DFT results

At the r2SCAN-D4//ωB97X-D3(BJ) level, dissociative attachment (e + Al(SH) → SH⁻ + Al, gas phase) (remark: not checked against measurements) shows a minimum energy thermochemically required for the reaction at 0 K of 1.60 eV. At the B2GP-PLYP-D3(BJ)//ωB97X-D3(BJ) level, the gas-phase dissociative ionization e⁻ + MoCl6 → MoCl5⁺ + Cl + 2 e⁻ (remark: not checked against measurements) shows a minimum energy thermochemically required for the reaction at 0 K of 10.48 eV. According to B2GP-PLYP-D3(BJ)//ωB97X-D3(BJ), dissociative electron ionisation of an isolated TaF$_{2}$Cl$_{3}$ molecule giving neutral TaF$_{2}$Cl$_{2}$, Cl⁺ and 2 outgoing electrons (remark: not checked against measurements) has a minimum energy thermochemically required for the reaction at 0 K of 16.97 eV. According to CCSD(T)//ωB97X-D3(BJ), the gas-phase dissociative electron attachment e⁻ + Rh(allyl)2 → Rh(allyl)⁻ + allyl (remark: not checked against measurements) has a minimum energy thermochemically required for the reaction at 0 K of 2.32 eV. At the CCSD(T)//ωB97X-D3(BJ) level, the Cl⁻ + MnO$_{3}$⁺ (rearranged) ion-pair channel of gas-phase MnO$_{3}$Cl under electron impact (remark: not checked against measurements; some of this molecule's thresholds have a large triples correction) shows a minimum energy thermochemically required for the reaction at 0 K of 11.01 eV. According to PBE0-D3(BJ)//ωB97X-D3(BJ), the gas-phase dissociative ionization e⁻ + InMe2(hfac) → InMe2 + hfac⁺ (rearranged) + 2 e⁻ (hfac: hexafluoroacetylacetonato) (remark: not checked against measurements) has a minimum energy thermochemically required for the reaction at 0 K of 14.38 eV. At the CCSD(T)//ωB97X-D3(BJ) level, the gas-phase dissociative electron attachment e⁻ + phenol → OPh + H⁻ (remark: not checked against measurements) shows a minimum energy thermochemically required for the reaction at 0 K of 3.01 eV. At the r2SCAN-D4//ωB97X-D3(BJ) level, the gas-phase dissociative ionization e⁻ + SnF4(NHMe2) → SnF4⁺ + HNMe2 + 2 e⁻ (remark: not checked against measurements) shows a minimum energy thermochemically required for the reaction at 0 K of 15.12 eV. At the r2SCAN-D4//ωB97X-D3(BJ) level, the gas-phase dissociative electron attachment e⁻ + ZrCl4(NHMe2) → ZrCl3(NHMe2) + Cl⁻ (remark: not checked against measurements) shows a minimum energy thermochemically required for the reaction at 0 K of 1.19 eV. According to r2SCAN-D4//ωB97X-D3(BJ), the gas-phase ion-pair formation e⁻ + GeH(OMe)3 → Ge(OMe)3⁺ + H⁻ + e⁻ (remark: not checked against measurements) has a minimum energy thermochemically required for the reaction at 0 K of 9.78 eV. According to r2SCAN-D4//ωB97X-D3(BJ), the gas-phase ion-pair formation e⁻ + Ta(NtBu)Cl → TaCl⁻ + NtBu⁺ (rearranged) + e⁻ (remark: not checked against measurements; includes a large, rough spin-orbit shift) has a minimum energy thermochemically required for the reaction at 0 K of 10.74 eV. At the ωB97M-V//ωB97X-D3(BJ) level, the gas-phase dissociative electron attachment e⁻ + SiHMeCl2 → SiMeCl2⁻ + H (remark: not checked against measurements) shows a minimum energy thermochemically required for the reaction at 0 K of 1.67 eV. According to PBE0-D3(BJ)//ωB97X-D3(BJ), the gas-phase dissociative ionization e⁻ + WF5(OEt) → WF4(OEt)⁺ + F + 2 e⁻ (remark: not checked against measurements) has a minimum energy thermochemically required for the reaction at 0 K of 12.59 eV. According to r2SCAN-D4//ωB97X-D3(BJ), the gas-phase ion-pair formation e⁻ + GeH2Ph → GeH2⁻ + Ph⁺ + e⁻ (remark: not checked against measurements) has a minimum energy thermochemically required for the reaction at 0 K of 9.62 eV. According to ωB97M-V//ωB97X-D3(BJ), electron-attachment-induced dissociation of gaseous ReO into O⁻ and a neutral rhenium atom (remark: not checked against measurements; a ground state's spin is unsure; lacks the spin-orbit correction) has a minimum energy thermochemically required for the reaction at 0 K of 3.30 eV. At the B2GP-PLYP-D3(BJ)//ωB97X-D3(BJ) level, the gas-phase dissociative electron attachment e⁻ + PCl2(SMe) → PCl2 + SMe⁻ (remark: not checked against measurements) shows a minimum energy thermochemically required for the reaction at 0 K of 0.89 eV.